Q: What does r2SCAN+D3 give for ZrI₂ (P3̄m1)?
A: The computed band gap is 0.0 eV.
In experiments on ZrI2 (α (β-MoTe2 type), P21/m), the band gap is 0.1 eV (approximate, electrical).

Q: What does r2SCAN+rVV10 give for Y₃Bi₅Se₅S₇ (Pm)?
A: The volume is 25 Å³ per atom.

Q: What does r2SCAN give for chalcopyrite AgFeSe₂?
A: The energy of formation is -0.3 eV per atom.

Q: What does r2SCAN give for CaMg₄O₅ (R3̄m)?
A: The shear modulus is 113 GPa and the Young's modulus is 271 GPa.

Task: estimate the HSE06 result for LiBiO2 (P4/nmm).
Answer: computed band gap 1.7 eV

Task: estimate the r2SCAN result for LaBO₃ (Pnma).
Answer: shear modulus 52 GPa and Young's modulus 135 GPa

Task: estimate the HSE06 result for LuSc₂Te₂Br₅ (P1̄).
Answer: computed band gap 1.2 eV

Task: estimate the r2SCAN result for HfAuAl (P6̄m2) (nonmagnetic calculation).
Answer: energy of formation -0.6 eV per atom

Q: What does r2SCAN+rVV10 give for NiSeCl (Pmmn)?
A: The volume is 19 Å³ per atom.

Task: estimate the r2SCAN+rVV10 result for Rb₂SmScTe₄ (R3̄m).
Answer: density 5.06 g/cm³ and energy above competing phases 11 meV/atom

Q: What does HSE06 give for LiMg₂AuF₈ (P1)?
A: The computed band gap is 3.4 eV.

Task: estimate the PBE result for Zn2NiO4 (Imma).
Answer: largest atomic moment 0.10 μB, magnetisation 0.02 T, size of the spin polarisation at Fermi level 22 % and lead of parallel spins over the best other order 1 meV per magnetic atom

Q: What does r2SCAN give for CsHgBO₃ (C2/c)?
A: The energy of formation is -1.7 eV per atom.

Q: What does PBE give for K₄EuMgTe₄ (I222)?
A: The net moment is 0.7 μB per atom.

Task: estimate the r2SCAN+rVV10 result for Li₃Mg₂Fe₂N₄ (C2).
Answer: volume 10 Å³ per atom

Task: estimate the r2SCAN+U result for Na₂CuFe₂O₆ (C2).
Answer: volume 11 Å³ per atom